DFT results

At the DFT-LDA level, CuAgCl₂ in P-4m2, #115 (remark: doubtful: it includes the strain energy of another functional's geometry) shows an excess enthalpy over a mechanical mixture of F-43m CuCl and F-43m AgCl of 2.764 meV per atom.